compound, space group, system, theory, principal component of A(¹⁴N) with the smallest absolute value [MHz], intermediate-magnitude principal value of the ¹⁴N hyperfine tensor [MHz], largest-magnitude principal value of the ¹⁴N hyperfine tensor [MHz], part of the ¹⁴N hyperfine constant a_iso due to core-electron spin polarization [MHz]
h-BN, P63/mmc, "Mg dopant on a B site, at the measured lattice, charge +1, spin 1, about C3v symmetry, nucleus: N with 3 B at 1.44 to 1.45 Å, 2.42 Å from the atom with the most spin, mean of 6 alike", HSE06, 2.24, 2.37, 5.72, -1.05
AlN, -, "Os dopant on an Al site, charge +3, spin 1, about C3v symmetry, nucleus: N with 4 Al at 1.87 to 1.98 Å, 2.91 Å from the atom with the most spin", HSE06, -1.04, -1.04, -1.06, 0.21